First-principles data

vdW-DF3-opt2 run on ilmenite magnesium metastannate finished: volume per atom = 11.4 Å³/atom
r2SCAN run on LaLiSb2 (space group P4/nmm) finished: volume per atom = 27.0 Å³/atom
r2SCAN run on GeMnNi (space group F-43m) finished: volume per atom = 14.5 Å³/atom
r2SCAN run on AlAsO3 (space group Pnma) finished: volume per atom = 9.9 Å³/atom